Calculations on the reaction cod* + O* → cyclo[CCH2CH2CHCHCH2CH2CH]* + OH* on Ru(0001) (cod: 1,5-cyclooctadiene) with rev-vdW-DF2 yield a C-H separation at the saddle point for the dissociating bond of 1.47 Å, a H–O distance in the transition state, forming bond of 1.27 Å, a TS imaginary mode frequency with a frozen slab (absolute value) of 1477 1/cm, a net charge on the adsorbate at the saddle point (Bader partitioning) of -1.27 e and a change in forward activation energy on including zero-point energy of -0.13 eV.